Simulation summary

Crystal; Symmetry; Method; Drude plasma frequency [eV]; Root-mean-square Fermi velocity [×10⁵ m/s]; Electrical resistivity times electron MFP [×10⁻¹⁶ Ω m²]; Lowest free-carrier plasma energy [eV]; Maximum plasma energy ħω_p [eV]; Product of bulk resistivity and mean free path (ρ_0λ) along the optimal axis [×10⁻¹⁶ Ω m²]
Sc2HfIr3Ge3; Amm2; r2SCAN; 3.98; 5.09; 17.8; 1.85; 6.35; 7.90
MgNi2In2; P-3m1; r2SCAN; 5.65; 7.08; 11.0; 5.62; 5.72; 11.0